Calculated properties

barium yttrium oxide (#62) / r²SCAN+rVV10, without spin-orbit coupling, over all directions / electron effective mass 0.67 mₑ
K₂MnS₂ (#72) / HSE / computed minimum direct band gap 3.78 eV
La₃BiO₆ (#148) / HSE / computed minimum direct band gap 3.97 eV / computed band gap including spin-orbit coupling 3.49 eV / crystallographic density Dx 6.66 g/cm³ / E_hull (compound itself excluded from the hull) 59 meV/atom
MnInO3 (P63cm) / r²SCAN+U, at 300 K with vibrations / r2SCAN+U volume at 300 K including vibrational effects 11.71 Å3/atom